| Formula | Symmetry | Case | Theory | Average distance from each atom to its closest neighbor [Å] | Mean bond length between the Sn site and its 5 nearest neighbours [Å] |
|---|---|---|---|---|---|
| Pb$_2$ZrSnO$_6$ | #6 | at the lattice parameters of Pb$_2$ZrTiO$_6$ | PBE | 2.113 | 2.031 |